First-principles data

## Cd2O4SnZn (P2/m), at 16 gigapascals
TPSS results
density of electronic states g(E) within roughly 0.2 eV on either side of the Fermi level: 0.103 states/eV per atom

## Sc2SnTe4 (R3m)
rev-vdW-DF2 results
density of electronic states g(E) within roughly 0.2 eV on either side of the Fermi level: 0.221 states/eV per atom
structural energy difference relative to the I-4m2 form: -63.28 meV atom⁻¹

## Pt2CuAgGa4 (Pm), on the lattice of Pt2AgAuGa4
HSE12s results
density of electronic states g(E) within roughly 0.2 eV on either side of the Fermi level: 0.235 states/eV per atom

## Se2V5 (I4/mmm)
r2SCAN results
density of electronic states g(E) within roughly 0.2 eV on either side of the Fermi level: 0.869 states/eV per atom